DFT results

* rutile stannic oxide, substitutional iridium impurity at the tin site (Ir_Sn): r²SCAN Bader charge of the Ir atom (defect charge +3) 2.38 e, Bader charge of the Ir atom (defect charge +2) 2.26 e, Bader charge of the Ir atom (defect charge +1) 2.12 e, Bader charge of the Ir atom (defect charge 0) 1.87 e
* the reaction cyclo[CH2CH2CH2CHCHCH]* → chd* + H* on Si-terminated C49-TiSi2(021) (axes a < c < b), chd: 1,3-cyclohexadiene: optB88-vdW//rev-vdW-DF2 (remark: the same calculation in rev-vdW-DF2 missed its lab check; the surface itself rearranges) activation barrier from the adsorbed reactant 1.13 eV
* perovskite BaTiO3 with 5 Ti replaced by Zr in a supercell of 8 formula units, one quasi-random cell, stress-free, space group Amm2, pseudocubic axes a ≤ b ≤ c, single domain at 0 K and fixed strain: r²SCAN+rVV10 with PBEsol's Born charges and ε∞ (remark: not checked against measurements; functionals give different space groups; the cell is polar, so this may be a frozen ferroelectric's response) permittivity between fields of ±1 MV/cm (along a) 81.0, polarization induced by 1 MV/cm (along a) 7.08 μC/cm², energy density stored at 1 MV/cm (along a) 3.39 J/cm³
* α-quartz silicon dioxide, copper interstitial (Cu_i), total spin moment of 1 μB in the 0 charge state and 0 μB in the -1 charge state, with a metastable structure in the -1 charge state: HSE06 (remark: one charge is never the lowest (negative U); such values missed their lab check) relaxation energy (charge 0, from the geometry of charge -1) 1.48 eV, Huang Rhys factor (charge 0, from the geometry of charge -1) 45, effective phonon energy (charge 0, along the 0/-1 configuration coordinate) 27 meV, relaxation energy (charge -1, from the geometry of charge 0) 1.55 eV, Huang Rhys factor (charge -1, from the geometry of charge 0) 42, effective phonon energy (charge -1, along the 0/-1 configuration coordinate) 31 meV
* MoF4···CH3F product complex formed by gas-phase abstraction from MoF5 by CH3, triplet spin state: r²SCAN-D4//ωB97X-D3(BJ) (remark: not checked against measurements) enthalpy at 298 K relative to the separated reactants -77.4 kJ/mol
* a free-standing (111) film of 5 cation layers cut from polar orthorhombic (Pca21) HfO2, polar axis c, with 2 × (OH⁻ added on the positive face and H⁺ added on the negative face) per 45 Å² cell: r²SCAN on r²SCAN+rVV10 geometries (remark: not checked against measurements) energy of the crystal that it was cut from relative to the bulk monoclinic (P21/c) phase 61.7 meV per cation
* SiCl2I on tetragonal WSi2(112) with Si termination: RPBE//rev-vdW-DF2 (remark: the same calculation in rev-vdW-DF2 missed its lab check) formation energy (against HCl(g), SiH4(g), HI(g) and H2(g)) -2.56 eV
* a-InZnO (In:Zn = 1:1), O atom (bonded to 2 In and 1 Zn at 1.93 to 2.08 Å), defect-free, melt-quenched sample 3: r²SCAN (remark: such values missed their lab check; a learned potential made the glass) quadrupole coupling C_Q of ¹⁷O 3.91 MHz, field-gradient asymmetry η 0.49
* a-InGaZnO4 cooled at a rate of 270 × 10¹² K/s, O atom (bonded to 1 In, 1 Ga and 2 Zn at 1.84 to 2.20 Å), defect-free, melt-quenched sample 2: HSE06 on r²SCAN geometries (remark: such values missed their lab check; a learned potential made the glass) quadrupole coupling C_Q of ¹⁷O -3.10 MHz
* isolated Rh(ads) at step B (triangular microfacet) of Ru(0001): r²SCAN+rVV10 (remark: this method missed its lab check on metal adatoms; the slab's magnetism may be an artefact) adsorption energy at the step's foot, from the free atom (negative if bound) -5.578 eV
* a free-standing (001) film of 6 cation layers cut from monoclinic (P21/c) ZrO2, in-plane lattice relaxed, with areas as cut, bare: PBEsol on r²SCAN+rVV10 geometries (remark: not checked against measurements; the film left that phase as it relaxed, and what it became depends on the search) excess energy per surface area (mean of both faces, relative to the crystal) 1.044 J/m², energy relative to the bulk monoclinic (P21/c) phase 291.6 meV per cation, magnitude of the difference between its faces' vacuum levels 0.00 eV
* molybdenum (space group #229), substitutional gold atom (Au_Mo): r²SCAN relaxation volume (216-site supercell) 1.6 Å³, distance from the defect atom to the nearest Mo atom 2.80 Å, Bader charge of the Au defect atom -1.15 e